{"compound": "bare Cu(111) surface", "system": "tricarbonyl(1,3-cyclohexadiene)ruthenium adsorbed on a full inhibitor layer of pyridine (bound by pyridine → C5H4N* + ½ H2; 4.7 per nm²), 1.48 nm² supercell", "method": "transition-state theory on optB88-vdW//r2SCAN+rVV10", "remark": "not checked against measurements; with estimated vibrations", "log10 of the rate coefficient for molecular desorption in s⁻¹ at 150 °C": 12.5}